First-principles data

- electron-impact dissociative attachment of C2F5CH=CH2 gas producing CH2CHCF2CF2 + F⁻, parent molecule: 3,3,4,4,4-pentafluoro-1-butene: CCSD(T)//ωB97X-D3(BJ) (remark: not checked against measurements) thermochemical threshold energy at 0 K 2.04 eV
- amorphous SiO2 terminated with 2.1 OSiMe3 and 2.1 OH per nm², surface C atom (bonded to 3 H, and to C of the adsorbate; 1.0 Å below the adsorbate-free surface's top heavy atom) beside reacted tBuCOOH (turned into C6H13O2 (with CH3 from the slab, on Si)), adsorbed at a surface density of 0.69 × 10¹⁴ per cm²: HSE06 ΔSCF on r2SCAN+rVV10 geometries (remark: its lab check passed, but had no case like this; one small patch, and a learned potential made the glass; the surface is metastable, as it has a lower form; other products may be lower) core-level C 1s binding energy (from the vacuum level of the adsorbate-free surface, calibrated to one measured line) 289.29 eV
- 4H-SiC, Mo(i) defect, 4H polytype, charge +3, spin 3/2, about C3v symmetry, nucleus: Mo with 6 C at 2.11 to 2.32 Å and 6 Si at 2.27 to 2.56 Å, part of the defect and with the most spin: PBEsol on HSE06 geometries (remark: not checked against measurements; the ground state is unsure) quadrupole coupling eQVzz/h of ⁹⁵Mo -1.33 MHz
- amorphous oxide with a metal composition of In:Ga:Zn = 5:1:3, In atom (neighbours O at 2.06, 2.09, 2.15 and 2.19 Å; H at 1.84 Å; nearest metal Zn at 3.15 Å; 1.84 Å from the defect) at an O vacancy holding two H (charge 0; as two H on metals; the missing O was bonded to 2 In and 2 Zn; nearest metals In at 2.1 Å, Zn at 2.3 Å, In at 2.4 Å, Zn at 2.6 Å and Zn at 3.7 Å): r2SCAN meta-GGA (remark: not checked against measurements; a learned potential made the glass; with the core hole its sign may differ) initial-state In 1s binding-energy shift (relative to its element's mean in the defect-free film) 0.09 eV, initial-state In 1s binding-energy shift (relative to the same atom without the defect) 0.41 eV
- the gas-phase ligand exchange Ti(CH3)Cl3 + SiH2I2 → Ti(CH3)Cl2I + SiH2ClI: transition-state theory with Eckart tunneling on ωB97M-V//ωB97X-D3(BJ) (remark: not checked against measurements) log10 of the rate constant in cm³ molecule⁻¹ s⁻¹ (100 °C, high-pressure limit) -29.2, log10 of the rate constant in cm³ molecule⁻¹ s⁻¹ (200 °C, high-pressure limit) -26.3, log10 of the rate constant in cm³ molecule⁻¹ s⁻¹ (300 °C, high-pressure limit) -24.4, log10 of the rate constant in cm³ molecule⁻¹ s⁻¹ (400 °C, high-pressure limit) -23.0
- monoclinic ZrO2 in P21/c, Ge on Zr's site next to Ge on Zr's site, charge 0, atom: Ge with 6 O at 1.87 to 2.28 Å, part of the defect: r2SCAN ΔSCF (remark: such values missed their lab check) core-level Ge 2p binding-energy shift (relative to Ge on Zr's site at charge 0) -0.10 eV, initial-state part of the Ge 2p shift (relative to Ge on Zr's site at charge 0) -0.12 eV, final-state (screening) part of the Ge 2p shift (relative to Ge on Zr's site at charge 0) 0.02 eV
- amorphous InGaZnO4 (a-InGaZnO4), O atom (neighbours Ga at 1.85 Å (which has 4 O), Ga at 1.98 Å (5 O), In at 2.25 Å (5 O); 2.39 Å from the defect) at an O vacancy (charge +2; the missing O was bonded to 2 Ga and 1 Zn; nearest metals Zn at 2.1 Å, Ga at 2.4 Å, Zn at 2.9 Å, Ga at 2.9 Å and In at 3.1 Å): r2SCAN with a full core hole (remark: such values missed their lab check; a learned potential made the glass) shift of the onset of the O K-edge absorption (relative to the same atom without the defect) -0.08 eV, shift of the centroid of the O K-edge absorption (relative to the same atom without the defect) -0.66 eV
- IrF6 adsorbed on Ir(211) precovered with 6.4 CH3 per nm², 1.09 nm² cell: rev-vdW-DF2 net Bader charge on the adsorbate -1.34 e, work function change on adsorption 1.95 eV, highest harmonic wavenumber of the adsorbate 623 cm-1
- GaN(0001), with three F for every four top Ga atoms, top Ga atom (originally bonded to 3 N and 3 F) carrying 1 Me2amd (the surface has 1 F fewer; Me2amd = N,N'-dimethylacetamidinate), 1.40 nm² cell: r2SCAN+rVV10 (remark: the polar slab has an unscreened field) Bader charge of the Ga atom 1.71 e, total Bader charge of the ligands -0.37 e, outward displacement of the Ga atom -0.07 Å, length of the Ga atom's shortest bond to the surface 1.94 Å, number of the Ga atom's remaining bonds to the surface 3
- freestanding Hf0.5Zr0.5O2 membrane with (210) faces and 8 cation layers, derived from the antipolar orthorhombic Pbca polymorph, indexing cell: 10.0 × 5.2 × 5.1 Å, cation order: alternating Hf/Zr planes, H2O coverage: 6 per 73 Å² cell on each face: one-shot HSE06 on r2SCAN+rVV10 orbitals and geometries (remark: this method missed its lab check; sensitive to the arrangement of H; the k-mesh can miss a band edge) ionisation energy (from the bulk band edge, face with the higher vacuum level) 7.23 eV, ionisation energy (from the bulk band edge, face with the lower vacuum level) 7.07 eV
- HfO2 in Pca21, F on O's site next to La on Hf's site, charge -1, spin 1/2, on the O site with 3 Hf at a mean 2.10 Å, about C1 symmetry, nucleus: Hf with 7 O at 2.03 to 2.26 Å, 5.74 Å from the atom with the most spin: r2SCAN on HSE06 geometries (remark: this charge is never the stable one; the electron may be partly the host's own) net spin on the atom (in its Voronoi cell) 0.004 electrons
- Si(100)-(2×1):H (one H per dimer atom), reaction Si-H* + GeBr4 → Si-GeBr3* + HBr (ligand exchange on a hydrogen-ended surface), computational cell spanning 1.18 nm^2: transition-state theory on RPBE//r2SCAN+rVV10 (remark: not checked against measurements) log10 of the rate of crossing the barrier in s⁻¹ (from the gas at 1 Torr, per free site, 100 °C) -30.7, log10 of the rate of crossing the barrier in s⁻¹ (from the gas at 1 Torr, per free site, 200 °C) -23.8, log10 of the rate of crossing the barrier in s⁻¹ (from the gas at 1 Torr, per free site, 300 °C) -19.4, log10 of the rate of crossing the barrier in s⁻¹ (from the gas at 1 Torr, per free site, 400 °C) -16.2